CrOCl, 2D sheet; r2SCAN; lattice parameter a 3.190 Å; b 3.868 Å; thickness d from the bottommost to the topmost atom 5.072 Å
cubic Zn₃BeS₄ (P4̄3m, #215); PBEsol; ΔEf -0.87 eV atom⁻¹
Re2SSeTe2 (P-1), sheet, 1 layer; rVV10; calculated minimum direct energy gap 1.062 eV
AgSO4 (I-4), (100) surface, 5.9 Å film; PBEsol; average DOS within approximately ±0.2 eV of the Fermi level 0.608 states/eV per atom
hexagonal Al₃AuY₃Si₂(101̄0) slab (P6̄2m, #189), 12.0 Å thin film; HSE06; average DOS within approximately ±0.2 eV of the Fermi level 0.350 states/eV per atom
ScRuPtSn (I-4m2); optB88-vdW; average DOS within approximately ±0.2 eV of the Fermi level 0.270 states/eV per atom; mean magnitude of the group velocity on the Fermi surface 7.197 10⁵ m/s
Cu2SiSe3 (Cmc21); vdW-DF-cx (remark: doubtful: it includes the strain energy of another functional's geometry); ΔEf -0.17 eV atom⁻¹
VCu2 (I4/mmm), (101) surface, 9.8 Å film; HISS; average DOS within approximately ±0.2 eV of the Fermi level 0.538 states/eV per atom
orthorhombic Sn₂Sr₃O₇ (Cmcm, #63), Bi-for-Sr substitution (BiSr) (5-fold site), 1 of 6 replaced; PBEsol+D3(BJ); calculated largest eigenvalue gap in the neighborhood of the Fermi level 2.122 eV; calculated E_LUMO − E_HOMO 0.000 eV
hexagonal PbCuHo (P6₃mc, #186); HSE06; magnetization M 1.19 μ_B/atom
2H-SnS₂ (P3̄m1, #164), 2D sheet, 5-layer; r2SCAN+rVV10; effective mass of electrons 0.38 m₀
orthorhombic MgRb₂HF₃(100) slab (Immm, #71), 6.1 Å thin film; HISS+SOC; valence band maximum below the vacuum level 5.70 eV
trigonal SnCuSb (P3m1, #156); rVV10; mean atomic volume 24.8 Å³/atom
tetragonal In₃CuPd₁₂ (P4/mmm, #123), Ag-for-Pd substitution (AgPd) (site 1 of 5), 1 of 24 replaced; r2SCAN; average DOS within approximately ±0.4 eV of the Fermi level 0.693 states/eV per atom
cubic Cu₃Y₃Sb₄ (I4̄3d, #220), S-for-Sb substitution (SSb), 1 of 16 replaced; HSE06; calculated largest eigenvalue gap in the neighborhood of the Fermi level 0.636 eV; calculated E_LUMO − E_HOMO 0.000 eV
BaLaBi (I4/mmm), (100) surface, 4.9 Å film; PBEsol; average DOS within approximately ±0.2 eV of the Fermi level 2.119 states/eV per atom